DFT results

RPBE//r2SCAN+rVV10 gives the removal of one surface atom as SiCl(g) on initially bare Si(111), with adatoms and rest atoms (2×2), after adsorbing 2.6 Cl per nm² (1.53 nm² cell) (remark: not checked against measurements; a rebuilt layer, which a real surface needn't reach; an upper bound) a removal energy (at the easiest site found, with any ligands taken from the surface) of 4.20 eV.
RPBE//r2SCAN+rVV10 predicts that the removal of one surface atom as GeI4(g) on I-adsorbed Ge(100) (θ = 12.5 I/nm², clean starting surface: p(2×2), buckled dimers) (1.28 nm^2 surface supercell) (remark: not checked against measurements; a lower structure may exist; a rebuilt layer, which a real surface needn't reach; an upper bound) has a removal energy (at the easiest site found, with any ligands taken from the surface) of -0.35 eV.